{"compound": "triclinic LiFe(SO4)F", "space_group": "P-1, triclinic", "method": "r2SCAN+U", "remark": "the magnetic order is undecided", "maximum local magnetic moment [μB]": 3.41, "magnetization [T]": 0.13, "E(lowest non-FM order) − E(FM) [meV per magnetic atom]": -5}
{"compound": "Sc2TiSi", "space_group": "Pbcm", "method": "r2SCAN", "remark": "the magnetic order is undecided", "maximum local magnetic moment [μB]": 0.82, "magnetization [T]": 0.13, "Fermi-level spin polarization magnitude [%]": 11}
{"compound": "Pd2InF7", "space_group": "P-1", "method": "r2SCAN", "remark": "the magnetic order is undecided", "maximum local magnetic moment [μB]": 1.39, "magnetization [T]": 0.04, "E(lowest non-FM order) − E(FM) [meV per magnetic atom]": -95}
{"compound": "trigonal CrZr2AsSe4", "space_group": "P3m1, trigonal", "method": "r2SCAN+rVV10", "maximum local magnetic moment [μB]": 2.87, "magnetization [T]": 0.01, "Fermi-level spin polarization magnitude [%]": 2, "E(lowest non-FM order) − E(FM) [meV per magnetic atom]": -45}